- amorphous 5:1:6 indium-gallium-zinc oxide, In atom (neighbours O at 2.08, 2.13, 2.17 and 2.27 Å; H at 2.00 Å; nearest metal Zn at 3.01 Å; 2.0 Å from the defect) at an O vacancy holding one H (charge 0; as H on metal; the missing O was bonded to 2 In and 2 Zn; nearest metals In at 1.7 Å, In at 2.1 Å, Zn at 2.5 Å, Zn at 2.7 Å and Zn at 2.9 Å): LAK on r2SCAN geometries (remark: a learned potential made the glass; it may ionize in a larger cell; this form is never the stable one in HSE06) integrated s spin density within the atom's PAW sphere 0.010 electrons, p spin population ρp inside the atom's PAW sphere 0.020 electrons, d-projected spin population within the atomic PAW sphere 0.009 electrons
- MgAl2O4 spinel, K on the Al site (KAl): DD-RSH-CAM free-to-bound emission linewidth at 300 K (electron capture in charge state -1) 0.82 eV
- amorphous In-Ga-Zn oxide (In:Ga:Zn = 1:3:6), Ga atom (neighbours O at 1.83, 1.85, 1.88 and 2.00 Å; nearest metal Zn at 3.10 Å; 2.0 Å from the defect) at an O vacancy (charge +2; the missing O was bonded to 1 Ga and 3 Zn; nearest metals Ga at 2.0 Å, Zn at 2.1 Å, Zn at 2.7 Å, Zn at 2.8 Å and Ga at 3.4 Å): r²SCAN (remark: such values missed their lab check; a learned potential made the glass) C_Q(⁷¹Ga) 20.5 MHz, asymmetry ηQ of the quadrupole coupling tensor 0.40
- H interstitial in amorphous SnO2: DD-PBE0 (remark: a learned potential made the glass; not checked against measurements; leaves out levels buried in the valence band; some of its traps are shallow in r2SCAN, and may ionise in a larger cell) σ across sites of the filled Kohn–Sham defect level (charge -1), hydroxyl with a trapped electron pair 0.52 eV
- clean Ir(111), C atom (in C10H9Co2O4; bonded to O and Co, and to Ir of the surface; one of 2 alike) of reacted dicobalt hexacarbonyl tert-butylacetylene (split into C10H9Co2O4 (on Ir), 2 × CO (on Ir) and H (on Ir)), coverage 0.63 per nm²: r2SCAN ΔSCF on r2SCAN+rVV10 geometries (remark: not checked against measurements; other products may be lower) core-level C 1s binding-energy shift (relative to C bonded to O and Co in gaseous CCTBA, a mean over 6 such atoms, after adding the adsorbate-free surface's work function) -2.07 eV, initial-state part of the C 1s shift (relative to C bonded to O and Co in gaseous CCTBA, a mean over 6 such atoms, after adding the adsorbate-free surface's work function) 0.54 eV, final-state (screening) part of the C 1s shift (relative to C bonded to O and Co in gaseous CCTBA, a mean over 6 such atoms, after adding the adsorbate-free surface's work function) -2.61 eV
- HfO2 (space group Pca21), polar orthorhombic structure, axes b < c < a, in shear on (001) along [100], other stresses relaxed: r²SCAN (remark: this method missed its lab check; the functionals may not fail in the same way) τ_ideal/G 0.060
- α-Al2O3, Ge-C pair (GeAl–CAl), charge -1, spin 1/2, about C3 symmetry, nucleus: C with 3 O at 1.41 Å and 1 Ge at 1.91 Å, part of the defect, 1.91 Å from the atom with the most spin: PBEsol on HSE06 geometries (remark: this charge is never the stable one) A_iso(¹³C) 33.2 MHz, ¹³C anisotropic hyperfine parameter b (A∥ = a + 2b) 4.57 MHz, spin-up minus spin-down electron count in the atom's Voronoi cell 0.033 electrons
- monoclinic ZrO2, Sc-Nb pair (ScZr–NbZr), charge +1, spin 1/2, about C1 symmetry, nucleus: O with 2 Zr at 2.05 Å and 1 Sc at 2.14 Å, 2.7 Å from the atom with the most spin: r2SCAN on HSE06 geometries (remark: a lower, rearranged state exists; in a test radical the isotropic part was over 25% off the all-electron value) ¹⁷O isotropic hyperfine coupling constant -11.5 MHz, ¹⁷O anisotropic HFCC A_aniso (A∥ = A_iso + 2A_aniso) -11.8 MHz